Simulation summary

Within DD-PBE0 on HSE06 geometries, a vacancy on the zinc sublattice in wurtzite zinc oxide [P63mc] (charge -1, spin 1/2, about Cs symmetry, nucleus: Zn with 4 O at 1.96 to 1.98 Å, 4.82 Å from the atom with the most spin, mean of 2 alike) (remark: the sign means little, as η is near 1) is found to have a ⁶⁷Zn quadrupolar coupling constant C_Q of 2.84 MHz.

Within PBEsol on HSE06 geometries, Tc on Ga's site in InGaZnO4 [P2/m] (Ga and Zn ordered in rows, charge +3, spin 1/2, about Cs symmetry, nucleus: Zn with 4 O at 1.91 to 2.07 Å, 3.34 Å from the atom with the most spin, mean of 2 alike) is found to have a ⁶⁷Zn quadrupolar coupling constant C_Q of 14.7 MHz and a local spin population from Voronoi analysis of 0.001 electrons.